Calculated properties

CoAu₃Ni₃ [Imm2, orthorhombic]
functional: HISS
theoretical band gap: 0.00 eV

CsRb₂Ag₃BiSb [R3m, rhombohedral]
functional: HSE06
formation energy: -0.38 eV/atom

Co₅Ga₄Al [P4/mmm, tetragonal], ε = +1.5% along [110], all other strain components zero
functional: r2SCAN+rVV10
theoretical band gap: 0.00 eV

ZrFe₅B₂ [Immm, orthorhombic]
functional: PET-OMat-S (machine-learned potential)
volume: 11.1 Å³/atom

NbW2S5Se [P3m1]
functional: RPA@r2SCAN
formation energy: -0.76 eV/atom

YTiPt6 [P4/mmm]
functional: AM05
density of states within about 0.2 eV of the Fermi level: 0.497 states/eV per atom

NaFeAlH₆ [P312, trigonal], under biaxial strain of +1.5% in the (0001) plane, other dimensions fixed
functional: r2SCAN
energy relative to the unstrained cell: 2.168 meV/atom
mean in-plane stress, positive in tension: 2.798 GPa

Pb4SnS4Te [R3m]
functional: rev-vdW-DF2
formation energy: -0.60 eV/atom